formula & symmetry & system & functional & surface energy [J/m2] \\
\hline
scandium carbodiimide (Sc2(CN2)3) & R-3c & (11-20) slab, terminated by CN4 over 2 C & r2SCAN & 0.67 \\